We ran PBEsol on hexagonal Laves phase YOs2 (remark: not checked against measurements; the phonons aren't converged; the lattice has imaginary phonons at 295 K in one or more functionals) and found that its product ρλ of resistivity and mean free path (constant mean free path, along a) is 12.6 ×10⁻¹⁶ Ω m², its product ρλ of resistivity and mean free path (constant mean free path, along c) is 6.80 ×10⁻¹⁶ Ω m² and its product ρλ of resistivity and mean free path (constant mean free path, averaged over directions) is 9.81 ×10⁻¹⁶ Ω m². When TiRuP (P-62m, #189) is calculated with PBEsol (remark: not checked against measurements; the phonons aren't converged; the lattice has imaginary phonons at 295 K in one or more functionals), the product ρλ of resistivity and mean free path (constant mean free path, along a) is 27.7 ×10⁻¹⁶ Ω m², the product ρλ of resistivity and mean free path (constant mean free path, along c) is 7.02 ×10⁻¹⁶ Ω m² and the product ρλ of resistivity and mean free path (constant mean free path, averaged over directions) is 14.0 ×10⁻¹⁶ Ω m².